the gas-phase dissociative electron attachment e⁻ + CoF(OH) → Co(OH)⁻ + F by PBE0-D3(BJ)//ωB97X-D3(BJ) (remark: not checked against measurements) → thermodynamic threshold (T = 0 K) 4.11 eV
gas-phase dissociative ionization e⁻ + SiCpMe → SiMe + Cp⁺ + 2 e⁻ by ωB97M-V//ωB97X-D3(BJ) (remark: not checked against measurements) → thermodynamic threshold (T = 0 K) 11.38 eV
the reaction Al(CH3)3* + Ti(CH3)Cl3* → Al(CH3)3Cl* + Ti(CH3)Cl2* on Al-terminated γ-TiAl(110) by r2SCAN+rVV10//rev-vdW-DF2 (remark: the same calculation in rev-vdW-DF2 missed its lab check; close to its periodic image, so may depend on the cell's size; only an estimate, as no saddle converged; the slab's lower magnetic state isn't used; further bonds break past the saddle) → energy barrier measured from the isolated adsorbed reactants 1.35 eV
Pca2_1 Hf<sub>0.5</sub>Zr<sub>0.5</sub>O<sub>2</sub> (001) slab in vacuum (3 cation layers), polarization along the c axis, alternating Hf/Zr layers, OH⁻ added to the positive side and H⁺ to the negative side, 1 of each per 26 Å² surface cell by HSE06 on r2SCAN+rVV10 geometries (remark: this method missed its lab check; sensitive to the arrangement of H; the k-mesh can miss a band edge) → ionization energy from the bulk VBM at the positive polar surface 7.67 eV, ionisation potential from the bulk valence band maximum at the negatively polarised face 7.97 eV